DFT results

GGA-PBEsol run on 4H-SiC, lithium substitutional on carbon, 4H structure, lithium shifted off the quasicubic carbon site to an interstitial-like position next to the vacancy, charge state +1 (remark: from a small supercell, whose images affect the defect strongly) finished: Li–Si distance (7th nearest Si among the neighbors of Li and of its original site) = 3.49 Å